Simulation summary

cubic SrTiO3 (space group Pm-3m), +2% uniaxial strain along [110] | rigid-ion Morse (force field) | ΔE vs. the undeformed cell 3.663 meV/atom | uniaxial stress σ (positive in tension) 4.803 GPa